Computed values

[Stillinger-Weber (force field)] 10H-ZnS, -1.5% uniaxial strain along [11-20], other dimensions held: energy relative to the unstrained cell = 1.726 meV/atom, uniaxial stress, positive in tension = -2.027 GPa
[PET-OMat-S (machine-learned potential)] Li3Co2NiO6 (space group C2/m, #12), +1.6% biaxial strain in the (001) plane, other dimensions held: energy relative to the unstrained cell = 3.868 meV/atom, mean in-plane stress, positive in tension = 4.435 GPa
[PBE] Cu2InGaO4 (space group P-3m1), +0.8% biaxial strain in the (10-10) plane: energy relative to the unstrained cell = 1.350 meV/atom, mean in-plane stress, positive in tension = 2.144 GPa
[Tersoff (force field)] ordered Ge0.2Si0.8 (space group R-3m, #166), +1.5% uniaxial strain along [1-100]: energy relative to the unstrained cell = 2.062 meV/atom, uniaxial stress, positive in tension = 2.140 GPa